Calculated properties

| formula | symmetry | functional | remark | formation energy from the elements [eV atom⁻¹] | experiment |
|---|---|---|---|---|---|
| monoclinic Ag2GeS3 | #9 | SOGGA | doubtful: it includes the strain energy of another functional's geometry | -0.2 | Ag2GeS3 (Cmc21): formation enthalpy -198 kJ/mol (298 K, EMF) |
| tetragonal Cs2NaNbOF5 | #107 | TM | doubtful: it includes the strain energy of another functional's geometry | -2.9 | - |
| triclinic C8H6N2O2S4 | #2 | r2SCAN+D3(BJ) | - | -0.2 | - |
| orthorhombic CaMgV4O10 | #38 | DFT (PBEsol) | - | -2.5 | - |
| tetragonal PtCo3Al4 | #123 | HSE06 hybrid DFT | doubtful: it includes the strain energy of another functional's geometry | -0.6 | - |
| tetragonal Rh4Zn3P | #139 | PET-MAD-S 1.6 (machine-learned potential) | - | -0.5 | - |
| hexagonal tin ditelluride (SnTe2) | #186 | MS-B86bl | doubtful: it includes the strain energy of another functional's geometry | -0.1 | - |
| hexagonal LaSH | #187 | PET-OMAD-S (machine-learned potential) | - | -1.5 | - |